compound	symmetry	theory	calculated electronic band gap [eV]	lab value
SnP2O7	P63/m	G0W0 with spin-orbit coupling	8.0	-
rhombohedral Al8Be2O16Si	#160	HSE06 hybrid DFT	7.0	-
tetragonal Al2Te5Zn4	#141	HSE06 hybrid DFT	0.4	-
monoclinic O2Si	#6	r2SCAN meta-GGA	6.4	O2Si (phase not stated): band gap = 9.0 eV (indirect)
BaTi6O13	P-1	HSE06 hybrid DFT	4.3	-
orthorhombic AsBrHgZn	#33	r2SCAN+rVV10	2.0	-
triclinic Rb12Se19Th6	#1	HSE06 hybrid DFT	2.9	-
Mo2CF2	P-3m1	r2SCAN+D4	1.0	-
Cu2InBS4	I-4	HSE06 hybrid DFT	2.5	-
tetragonal Be2S5Zn3	#119	HSE06 hybrid DFT	3.9	-
rhombohedral La7O24Ti8	#155	r2SCAN meta-GGA	0.0	-
CoTiO3	R3c	HSE06 hybrid DFT	3.3	CoTiO3 (R-3): band gap = 2.25 eV